DFT results

Formula	Space group	Case	Functional	Calculated band-gap energy [eV]
LiBeAs	P63mc	-	DD-RSH-CAM	1.89
Ga2SiTe	I-42d	+2% [001] uniaxial strain, lateral dimensions fixed	HSE06 hybrid DFT	1.38
Ta3OsRu2Fe3Zn3	Imm2	-	r2SCAN meta-GGA	0.00
TiWAl	Cmcm	fixed VWAl cell	r2SCAN+SOC	0.00
cubic calcium metasilicate perovskite	-	+4.5% biaxial strain in (110), no Poisson relaxation	B1WC	4.28
Ni2CuSi	I4/mmm	-	MS2	0.00
Li2NaTa3O9	P-3m1	-	mBJ	3.75
HfNi5	Cmmm	-1.5% biaxial strain in the (100) plane	r2SCAN+SOC	0.00
IrCu7	P4/mmm	-	HSE12	0.00
TiSn2S3Se3	R3	-	HSE06+D3(BJ)	0.68
Ni2CuAuSn8	I4/mmm	-	HISS	0.00
TlHBr	Immm	-	HSE06 hybrid DFT	3.37